{"compound": "alpha-Al2O3", "space_group": "R-3c", "system": "H on O's site, charge -2, 1 unpaired electron, H relaxed off the site, like an interstitial beside a vacancy", "method": "HSE06", "H–O distance for the 2nd nearest O atom among the neighbors of H and of its initial site [Å]": 2.16, "k_stretch(H–O) for the 2nd nearest O neighbouring H or its starting site [eV/Å²]": 3.4, "3rd shortest H–O distance, counting neighbors of H and of its unrelaxed position [Å]": 2.34, "k_stretch(H–O) for the 3rd closest O to H among those adjacent to it or to its initial site [eV/Å²]": 1.7, "3rd shortest H–Al distance, counting neighbors of H and of its unrelaxed position [Å]": 2.49, "k_stretch(H–Al) for the 3rd closest Al to H among those adjacent to it or to its initial site [eV/Å²]": 0.2}